- Nb11W (Immm), neutral missing Nb atom (site 4 of 5), 36-atom supercell: GAM density of states within about 0.4 eV of the Fermi level 1.302 states/eV per atom
- La3Pt2In3 (P-62m), Gd incorporated on the La sublattice, sublattice concentration 1/9: HSE12s density of states within about 0.4 eV of the Fermi level 0.531 states/eV per atom, spin polarisation near the Fermi level -0.67 %, net spin moment of the cell 7.332 μB, largest spin moment on one atom 7.152 μB
- Pd13Si2 (P-1), As incorporated on the Si sublattice, sublattice concentration 1/4: r2SCAN+SOC density of states within about 0.4 eV of the Fermi level 0.773 states/eV per atom
- RhPt2 (I4/mmm): optB88-vdW density of states within about 0.4 eV of the Fermi level 1.602 states/eV per atom
- Ca4MgGa3 (P4/mmm), Hg incorporated on the Ga sublattice (site 1 of 3), sublattice concentration 1/12: r2SCAN-L density of states within about 0.4 eV of the Fermi level 0.477 states/eV per atom
- Mo15Co (Pm-3m): GGA-PBEsol density of states within about 0.4 eV of the Fermi level 0.820 states/eV per atom, spin polarisation near the Fermi level -4.01 %, largest spin moment on one atom 1.263 μB
- Y7Rh3 (P63mc): GGA-PBEsol density of states within about 0.4 eV of the Fermi level 1.057 states/eV per atom
- Hf2AgCu (P4mm), neutral Cu vacancy, 32-atom cell: HSE density of states within about 0.4 eV of the Fermi level 0.431 states/eV per atom
- Y2Ni4CuP3 (P-4m2): GGA-PBEsol density of states within about 0.4 eV of the Fermi level 0.536 states/eV per atom
- WAs2 (C2/m), Te substituting for W, 1 in 12: GGA-PBEsol density of states within about 0.4 eV of the Fermi level 0.415 states/eV per atom
- VIrCoGa (F-43m), Pd incorporated on the Co sublattice, sublattice concentration 1/8: r2SCAN+rVV10 density of states within about 0.4 eV of the Fermi level 0.442 states/eV per atom, spin polarisation near the Fermi level 68.76 %, net spin moment of the cell 17 μB, largest spin moment on one atom 1.682 μB
- VSnS2Se2 (P-3m1), In substituting for Sn, 1 in 4: r²SCAN density of states within about 0.4 eV of the Fermi level 0.473 states/eV per atom, spin polarisation near the Fermi level 52.93 %, net spin moment of the cell 3.611 μB, largest spin moment on one atom 1.332 μB
- Sr2CaInN (P4/mmm), Hf substituting for Sr, 1 in 12: optB88-vdW density of states within about 0.4 eV of the Fermi level 0.731 states/eV per atom
- FeSn2 (I4/mcm), Re incorporated on the Sn sublattice, sublattice concentration 1/16: HSE (remark: not the ground state) density of states within about 0.4 eV of the Fermi level 0.346 states/eV per atom, spin polarisation near the Fermi level -10.02 %, net spin moment of the cell 18.78 μB, largest spin moment on one atom 2.679 μB
- CaAu6Ge2 (P4/mmm), neutral Ca self-interstitial, 36-atom supercell: r2SCAN+rVV10 density of states within about 0.4 eV of the Fermi level 0.289 states/eV per atom
- 6R-TaS2 (R3m), F substituting for S (site 4 of 4), 1 in 16: rVV10 density of states within about 0.4 eV of the Fermi level 0.573 states/eV per atom
- Cu6BiSbSe8 (Amm2): OFR2 density of states within about 0.4 eV of the Fermi level 0.577 states/eV per atom
- HfCoGe (Pnma): HSE density of states within about 0.4 eV of the Fermi level 0.493 states/eV per atom
- Rh3S8 (R-3): TASK density of states within about 0.4 eV of the Fermi level 0.331 states/eV per atom
- Ta2Mo3 (R-3m), neutral Ta vacancy, 35-atom cell: GGA-PBEsol density of states within about 0.4 eV of the Fermi level 0.647 states/eV per atom
- Rh2CuAl (P4/mmm), Hg incorporated on the Al sublattice, sublattice concentration 1/8: HSEsol density of states within about 0.4 eV of the Fermi level 0.602 states/eV per atom
- Ba2ZnAl2 (C2/m): optB88-vdW density of states within about 0.4 eV of the Fermi level 0.730 states/eV per atom
- ScCoNiGa (F-43m), neutral antisite Sc on the Ga sublattice, 32-atom supercell: rMS-RPBEl density of states within about 0.4 eV of the Fermi level 0.365 states/eV per atom, spin polarisation near the Fermi level 44.74 %, net spin moment of the cell 8.107 μB, largest spin moment on one atom 1.127 μB
- ordered Hf0.5Zr0.5C (P3m1): HSE density of states within about 0.4 eV of the Fermi level 0.105 states/eV per atom
- VMnAl2 (P4/mmm), Re incorporated on the Mn sublattice, sublattice concentration 1/8: r²SCAN density of states within about 0.4 eV of the Fermi level 0.590 states/eV per atom, spin polarisation near the Fermi level -5.54 %, net spin moment of the cell 22.48 μB, largest spin moment on one atom 3.022 μB
- SrY4Se5 (R-3m): r²SCAN density of states within about 0.4 eV of the Fermi level 0.399 states/eV per atom
- ZrTaIr6 (P4/mmm): GGA-PBEsol density of states within about 0.4 eV of the Fermi level 0.554 states/eV per atom
- Sr3Mg2In9 (C2/m), Ge incorporated on the In sublattice (8-fold site), sublattice concentration 1/18: rev-vdW-DF2 density of states within about 0.4 eV of the Fermi level 0.388 states/eV per atom
- LaZr4Se8 (R-3m): BEEF-vdW density of states within about 0.4 eV of the Fermi level 0.456 states/eV per atom
- Rb2NaHgF6 (I4/m), Cs incorporated on the Rb sublattice, doped with 10% cesium: TASK (remark: doubtful: the average over energy may be far from the value at the Fermi level itself, and can even change the other way) density of states within about 0.4 eV of the Fermi level 0.527 states/eV per atom
- PdAg2GaF6 (P-1): r2SCAN+SOC (remark: doubtful: the average over energy may be far from the value at the Fermi level itself, and can even change the other way) density of states within about 0.4 eV of the Fermi level 0.272 states/eV per atom
- Ti4GaSiC2 (P-6m2): GGA-PBEsol density of states within about 0.4 eV of the Fermi level 0.371 states/eV per atom